Computed values

We ran r²SCAN on a Zn atom (bonded to 3 O; to 4 O without the defect; 2.60 Å from the defect) at an O vacancy holding one H (charge +1; as H on metal; the missing O was bonded to 2 Ga and 2 Zn; nearest metals Ga at 1.8 Å, Ga at 1.9 Å, Zn at 2.6 Å, Zn at 3.3 Å and Zn at 3.6 Å) in low-density amorphous InGaZnO4 (5.24 g/cm³) (remark: not checked against measurements; a learned potential made the glass; without the cell's charged background, about 0.2 eV higher per unit of positive charge; with the core hole its sign may differ) and found that its initial-state ΔBE(Zn 1s) vs. the Zn mean in the defect-free film is 1.01 eV and its initial-state Zn 1s core-level binding energy shift relative to the same atom in the defect-free structure is 0.33 eV.